DFT results

r²SCAN run on low-density a-InGaZnO4 (ρ = 5.24 g/cm³), O atom (bonded to 3 In and 2 Zn; to 3 In and 1 Zn without the defect; 3.98 Å from the defect) at an O vacancy (charge +2; the missing O was bonded to 2 In and 1 Zn; nearest metals In at 2.0 Å, In at 2.1 Å, Zn at 2.3 Å, Ga at 3.1 Å and Zn at 3.2 Å) (remark: such values missed their lab check; a learned potential made the glass; includes a lasting rearrangement of the glass) finished: quadrupole coupling C_Q of ¹⁷O = -0.60 MHz, field-gradient asymmetry η = 0.48
r²SCAN run on In-Ga-Zn oxide (amorphous, 2:2:1 metal atomic ratio), O atom (bonded to 2 In and 1 Ga; 3.69 Å from the defect) at interstitial H (charge -1; as H on metal; nearest metals Ga at 1.6 Å, In at 2.5 Å, Zn at 3.3 Å, Zn at 3.3 Å and In at 3.3 Å) (remark: such values missed their lab check; a learned potential made the glass; usually not the lowest form at this charge; the sign means little, as η is near 1) finished: quadrupole coupling C_Q of ¹⁷O = -4.43 MHz, field-gradient asymmetry η = 0.98
HSE06 on r²SCAN geometries run on In-Ga-Zn oxide (amorphous, 1:3:6 metal atomic ratio), O atom (bonded to 4 Zn; 3.04 Å from the defect) at an O vacancy (charge 0; the missing O was bonded to 1 In, 2 Ga and 1 Zn; nearest metals Ga at 1.6 Å, Ga at 1.7 Å, Zn at 1.8 Å, In at 2.8 Å and Ga at 3.2 Å) (remark: such values missed their lab check; a learned potential made the glass) finished: quadrupole coupling C_Q of ¹⁷O = -1.29 MHz
HSE06 on r²SCAN geometries run on In-Ga-Zn oxide (amorphous, 3:1:2 metal atomic ratio), O atom (bonded to 1 In and 2 Ga; 2.78 Å from the defect) at an O vacancy holding one H (charge -1; as H on metal; the missing O was bonded to 2 In and 1 Ga; nearest metals Ga at 1.8 Å, In at 2.2 Å, In at 2.4 Å, Ga at 3.4 Å and Zn at 3.5 Å) (remark: such values missed their lab check; a learned potential made the glass; it may ionize in a larger cell; metals trap two of the electrons, and in HSE06 such forms are almost never as stable as charge +1) finished: quadrupole coupling C_Q of ¹⁷O = 4.63 MHz
HSE06 on r²SCAN geometries run on In-Ga-Zn oxide (amorphous, 5:1:3 metal atomic ratio), O atom (bonded to 2 In and 1 Ga; 1.73 Å from the defect) at an O vacancy holding two H (charge +2; as one H on metal and a hydroxyl; the missing O was bonded to 2 In and 1 Zn; nearest metals In at 2.0 Å, In at 2.1 Å, Zn at 2.3 Å, In at 3.2 Å and Zn at 3.3 Å) (remark: such values missed their lab check; a learned potential made the glass) finished: quadrupole coupling C_Q of ¹⁷O = 3.18 MHz
LAK on r²SCAN geometries run on amorphous indium zinc oxide with an atomic In:Zn ratio of 2:1, O atom (bonded to 3 In and 1 Zn; to 2 In and 2 Zn without the defect; 3.01 Å from the defect) at interstitial H (charge -1; as a hydroxyl; nearest metals Zn at 2.3 Å, Zn at 2.5 Å, In at 2.7 Å, In at 2.9 Å and In at 2.9 Å) (remark: such values missed their lab check; a learned potential made the glass; it may ionize in a larger cell; metals trap two of the electrons, and in HSE06 such forms are almost never as stable as charge +1; includes a lasting rearrangement of the glass) finished: quadrupole coupling C_Q of ¹⁷O = -2.61 MHz
r²SCAN run on amorphous indium gallium oxide with an atomic In:Ga ratio of 2:1, O atom (bonded to 4 In; 2.94 Å from the defect) at an O vacancy holding two H (charge 0; as two H on metals; the missing O was bonded to 4 In; nearest metals In at 2.1 Å, In at 2.2 Å, In at 2.6 Å, In at 2.6 Å and In at 3.5 Å) (remark: such values missed their lab check; a learned potential made the glass) finished: quadrupole coupling C_Q of ¹⁷O = -1.55 MHz, field-gradient asymmetry η = 0.38
LAK on r²SCAN geometries run on In-Ga-Zn oxide (amorphous, 1:1:2 metal atomic ratio), O atom (bonded to 2 In and 2 Zn; 3.79 Å from the defect) at interstitial H (charge +1; as a hydroxyl; nearest metals In at 2.5 Å, Zn at 2.5 Å, Zn at 2.5 Å, Ga at 2.9 Å and In at 3.2 Å) (remark: such values missed their lab check; a learned potential made the glass) finished: quadrupole coupling C_Q of ¹⁷O = 2.29 MHz
LAK on r²SCAN geometries run on In-Ga-Zn oxide (amorphous, 2:1:1 metal atomic ratio), O atom (bonded to 3 In and 1 Ga; 2.75 Å from the defect) at an O vacancy holding one H (charge +1; as H on metal; the missing O was bonded to 1 In and 2 Ga; nearest metals Ga at 1.8 Å, In at 2.0 Å, Ga at 2.7 Å, Zn at 3.2 Å and In at 3.3 Å) (remark: such values missed their lab check; a learned potential made the glass) finished: quadrupole coupling C_Q of ¹⁷O = -1.79 MHz
LAK on r²SCAN geometries run on amorphous Ga-Zn oxide (Ga:Zn = 1:1), O atom (bonded to 2 Ga and 1 Zn; 3.07 Å from the defect) at interstitial H (charge -1; as H on metal; nearest metals Zn at 1.7 Å, Zn at 1.8 Å, Ga at 2.5 Å, Zn at 3.1 Å and Ga at 3.3 Å) (remark: such values missed their lab check; a learned potential made the glass; usually not the lowest form at this charge) finished: quadrupole coupling C_Q of ¹⁷O = 5.17 MHz
LAK on r²SCAN geometries run on amorphous indium zinc oxide with an atomic In:Zn ratio of 1:1, O atom (bonded to 2 In and 2 Zn; 3.60 Å from the defect) at interstitial H (charge +1; as a hydroxyl; nearest metals In at 2.5 Å, In at 2.7 Å, In at 2.7 Å, Zn at 2.8 Å and Zn at 2.9 Å) (remark: such values missed their lab check; a learned potential made the glass; includes a lasting rearrangement of the glass) finished: quadrupole coupling C_Q of ¹⁷O = 2.81 MHz
LAK on r²SCAN geometries run on In-Ga-Zn oxide (amorphous, 1:4:1 metal atomic ratio), O atom (bonded to 1 In and 2 Ga; 3.64 Å from the defect) at interstitial H (charge -1; as H on metal; nearest metals Zn at 1.6 Å, Ga at 1.8 Å, Ga at 2.7 Å, Ga at 3.4 Å and Ga at 3.4 Å) (remark: such values missed their lab check; a learned potential made the glass; usually not the lowest form at this charge) finished: quadrupole coupling C_Q of ¹⁷O = 4.90 MHz
r²SCAN run on amorphous In-Ga-Zn oxide (In:Ga:Zn = 3:1:1), O atom (bonded to 1 In, 1 Ga and 1 Zn; 3.72 Å from the defect) at an O vacancy (charge 0; the missing O was bonded to 2 In and 2 Zn; nearest metals In at 1.7 Å, Zn at 2.1 Å, In at 2.2 Å, Zn at 2.6 Å and Ga at 3.2 Å) (remark: such values missed their lab check; a learned potential made the glass) finished: quadrupole coupling C_Q of ¹⁷O = -2.72 MHz, field-gradient asymmetry η = 0.64
r²SCAN run on amorphous In-Ga-Zn oxide (In:Ga:Zn = 3:2:1), O atom (bonded to 3 In and 1 Ga; 3.64 Å from the defect) at an O vacancy (charge 0; the missing O was bonded to 2 In and 2 Ga; nearest metals In at 1.9 Å, Ga at 2.2 Å, In at 2.3 Å, Ga at 2.4 Å and In at 2.9 Å) (remark: such values missed their lab check; a learned potential made the glass; the sign means little, as η is near 1) finished: quadrupole coupling C_Q of ¹⁷O = 3.18 MHz, field-gradient asymmetry η = 1
LAK on r²SCAN geometries run on amorphous indium zinc oxide with an atomic In:Zn ratio of 1:5, O atom (bonded to 1 In and 3 Zn; 3.11 Å from the defect) at an O vacancy holding one H (charge +1; as H on metal; the missing O was bonded to 1 In and 3 Zn; nearest metals Zn at 1.9 Å, Zn at 2.0 Å, In at 2.4 Å, Zn at 2.8 Å and Zn at 3.1 Å) (remark: such values missed their lab check; a learned potential made the glass; the sign means little, as η is near 1) finished: quadrupole coupling C_Q of ¹⁷O = -3.53 MHz
HSE06 on r²SCAN geometries run on In-Ga-Zn oxide (amorphous, 2:1:2 metal atomic ratio), O atom (neighbours Zn at 1.99 Å (which has 3 O), Zn at 2.00 Å (4 O), Zn at 2.01 Å (5 O), In at 2.27 Å (5 O); 2.97 Å from the defect) at an O vacancy holding one H (charge -1; as H on metal; the missing O was bonded to 1 In, 1 Ga and 1 Zn; nearest metals Ga at 1.9 Å, Zn at 1.9 Å, In at 2.2 Å, In at 3.5 Å and Ga at 3.5 Å) (remark: such values missed their lab check; a learned potential made the glass; it may ionize in a larger cell; metals trap two of the electrons, and in HSE06 such forms are almost never as stable as charge +1) finished: quadrupole coupling C_Q of ¹⁷O = -3.43 MHz, field-gradient asymmetry η = 0.70